Computed values

## β-Si3N4(0001) passivated by 6.0 NH2 and 6.0 NH per nm², etch step (*N)2SiF2 + H2(g) → (*N)SiHF2 + *NH (H2 breaking the Si-N back bond; once the site has reacted with 1 HF; the site also has a dative bond to *NH2), 1.50 nm² surface cell
HSE06-D3(BJ)//r2SCAN+rVV10 results
remark: not checked against measurements
adsorption energy before reaction (negative if bound): -0.10 eV